Calculated properties

m-HfO2, F_O-Sc_Hf associate, charge -1, spin 1/2, on the O site with 3 Hf at a mean 2.08 Å, about C1 symmetry, nucleus: Sc with 6 O at 2.05 to 2.31 Å and 1 F at 2.19 Å, part of the defect, 4.21 Å from the atom with the most spin by DD-PBE0 on HSE06 geometries (remark: transition-metal guests' couplings missed their lab check) => isotropic component of the ⁴⁵Sc hyperfine interaction -0.17 MHz, ⁴⁵Sc dipolar hyperfine coupling constant T (A∥ = a_iso + 2T) -0.09 MHz